Simulation summary

1. BeSiSe3 (space group I-42d): HSE06 calculated energy band gap 2.93 eV